Computed values

When substitutional vanadium on the Zr site in monoclinic Zr₅Ti₇O₂₄ (Pc) (at (0, 0.08, 0), Wyckoff 2a) is calculated with r2SCAN with HSE06 band edges (remark: further charges may be stable; Its formation energy is below zero at every Fermi level, so either the crystal takes up this defect in bulk, or a competing phase that would limit it isn't listed), the number of unpaired electrons in the +1 charge state is 0.00, the number of unpaired electrons in the 0 charge state is 1, the number of unpaired electrons in the -1 charge state is 2 and the number of unpaired electrons in the -2 charge state is 3. We ran r2SCAN with HSE06 band edges on substitutional Li on the Mg site in monoclinic Bi₆MgO₈(SO₄)₂ (C2) and found that its number of unpaired electrons in the +1 charge state is 0.00, its number of unpaired electrons in the 0 charge state is 1 and its number of unpaired electrons in the -1 charge state is 0.00.